PBEsol gives HfSi2O6 [C222] (using the TiSi2O6 cell parameters) an electron effective mass of 0.58 mₑ.

LDA (VWN) predicts that MgTiO3 [Pm-3m] has an electron effective mass of 0.31 mₑ.

PBEsol predicts that Li2TaNbO6 [C2] (+1% [001] uniaxial strain, lateral dimensions fixed) has an electron effective mass of 1.93 mₑ.

PBE predicts that TiO2 [Pbcn] (using the SnO2 cell parameters) (remark: doubtful) has an electron effective mass of 2.15 mₑ. When unstrained TiO2 (anatase, I41/amd) is measured, the electron mass is 1 m_e (approximate).